Simulation summary

Compound  Space group  Method  Result
HgMn(SeCN)₄  I4̄  r2SCAN  principal EFG component Vzz at the Hg site 4.00 ×10²¹ V/m²; EFG asymmetry parameter η at the Hg site 0.00; unsigned quadrupole coupling constant (QCC) of Hg 37.4 MHz; max. NQR freq. (Hg) 18.7 MHz
BaY3Ru  Pmma  r2SCAN  principal EFG component Vzz at the Ba site 3.09 ×10²¹ V/m²; EFG asymmetry parameter η at the Ba site 0.80; unsigned quadrupole coupling constant (QCC) of Ba 17.6 MHz; max. NQR freq. (Ba) 9.70 MHz; principal EFG component Vzz at the Ru site -9.92 ×10²¹ V/m²; EFG asymmetry parameter η at the Ru site 0.37
GdCo5  P6/mmm  r2SCAN  principal EFG component Vzz at the Gd site 15.8 ×10²¹ V/m²; EFG asymmetry parameter η at the Gd site 0.21; unsigned quadrupole coupling constant (QCC) of Gd 486 MHz; max. NQR freq. (Gd) 245 MHz
AgAu2  Immm  r2SCAN  principal EFG component Vzz at the Au site -2.53 ×10²¹ V/m²; EFG asymmetry parameter η at the Au site 0.57; unsigned quadrupole coupling constant (QCC) of Au 33.5 MHz; max. NQR freq. (Au) 17.7 MHz
HfNiIr  P6₃/mmc  r2SCAN  principal EFG component Vzz at the Ir site -23.5 ×10²¹ V/m²; EFG asymmetry parameter η at the Ir site 0.00; unsigned quadrupole coupling constant (QCC) of Ir 464 MHz; max. NQR freq. (Ir) 232 MHz
Tl₃UNp₃S₈  R3̄m  r2SCAN+rVV10  principal EFG component Vzz at the Tl site -6.12 ×10²¹ V/m²; EFG asymmetry parameter η at the Tl site 0.13
IrPtZn₄Si₂  P6̄m2  r2SCAN  principal EFG component Vzz at the Ir site 11.4 ×10²¹ V/m²; EFG asymmetry parameter η at the Ir site 0.00; unsigned quadrupole coupling constant (QCC) of Ir 224 MHz; max. NQR freq. (Ir) 112 MHz; principal EFG component Vzz at the Pt site 13.8 ×10²¹ V/m²; EFG asymmetry parameter η at the Pt site 0.00
SrIr₂In₅  Immm  r2SCAN  principal EFG component Vzz at the Ir site 9.69 ×10²¹ V/m²; EFG asymmetry parameter η at the Ir site 0.88